Computed values

At the transition-state theory on r2SCAN+rVV10 level, the reaction [C2H5O]* + Mo(cht)(CO)3 → [C2H5O]Mo(cht)(CO)2* + CO (Mo(cht)(CO)3 = tricarbonyl(cycloheptatriene)molybdenum) at a full inhibitor layer of ethanol (bound by EtOH → C2H5O* + ½ H2; 6.7 per nm²) on clean TiN (100) facet (1.78 nm² supercell, gas pressure 10 Pa) (remark: not checked against measurements; from a constrained structure, not a true saddle; its electronic state is in doubt; the final products' energy is unknown; with estimated vibrations) shows a common logarithm of the net per-site reaction rate in s⁻¹ at 150 °C, competition from other reactions ignored of -52.9, a common logarithm of the net per-site reaction rate in s⁻¹ at 250 °C, competition from other reactions ignored of -43.4 and a common logarithm of the net per-site reaction rate in s⁻¹ at 350 °C, competition from other reactions ignored of -36.9. According to transition-state theory on rev-vdW-DF2//r2SCAN+rVV10, the reaction MoCl5 → MoCl5* (between the inhibitors) at a full inhibitor layer of FC6H4NH2 (bound by FC6H4NH2 → C6H5NF* + ½ H2; 2.7 per nm²) on bare W(110) (1.48 nm² cell, gas at 10 Pa) (remark: not checked against measurements; each molecule is taken to wait as the bound ion; from a constrained structure, not a true saddle; its electronic state is in doubt; the adsorbed precursor is ionized, so this holds only at about one per cell; the inhibitors move aside, over an unknown barrier; the top may be a constrained point on the way into the layer; with estimated vibrations) has a common logarithm of the net per-site reaction rate in s⁻¹ at 250 °C, competition from other reactions ignored of -5.9, a common logarithm of the net per-site reaction rate in s⁻¹ at 400 °C, competition from other reactions ignored of -4.8 and a common logarithm of the net per-site reaction rate in s⁻¹ at 550 °C, competition from other reactions ignored of -4.1. According to transition-state theory on r2SCAN+rVV10, the reaction SiMe2Cl2 → SiMe2Cl* + Cl* (SiMe2Cl2 = dichlorodimethylsilane) on bare Cu(111) (0.88 nm² cell, gas at 10 Pa) (remark: this method missed its lab check on sticking probabilities; the product can fall back, so it assumes a further step that takes 1 s) has a common logarithm of the net per-site reaction rate in s⁻¹ at 150 °C, competition from other reactions ignored of -4.4, a common logarithm of the net per-site reaction rate in s⁻¹ at 250 °C, competition from other reactions ignored of -3.5, a common logarithm of the net per-site reaction rate in s⁻¹ at 350 °C, competition from other reactions ignored of -3.4 and a common logarithm of the net per-site reaction rate in s⁻¹ at 450 °C, competition from other reactions ignored of -4.4. At the transition-state theory on r2SCAN+rVV10 level, the reaction OMe* + MoOCl4 → MoOCl4(OMe)* (bound by one of its O in the place of that OMe) on α-cristobalite SiO2(101) with 4.9 OCH3 per nm² (1.63 nm² cell, gas at 10 Pa) (remark: this method missed its lab check on sticking probabilities; an unconfirmed saddle; the product can fall back, so it assumes a further step that takes 1 s; with estimated vibrations) shows a common logarithm of the net per-site reaction rate in s⁻¹ at 150 °C, competition from other reactions ignored of -9.0, a common logarithm of the net per-site reaction rate in s⁻¹ at 250 °C, competition from other reactions ignored of -9.9, a common logarithm of the net per-site reaction rate in s⁻¹ at 350 °C, competition from other reactions ignored of -10.7 and a common logarithm of the net per-site reaction rate in s⁻¹ at 450 °C, competition from other reactions ignored of -11.2.